Calculated properties

orthorhombic TaCo5 in Pmmn, No. 59 | r²SCAN (remark: the magnetic order is undecided) | net spin moment: 1.14 μB/atom